crystal	symmetry	functional	calculated band gap Eg [eV]
Lu6MgSnO12	No. 148	HSE06	3.8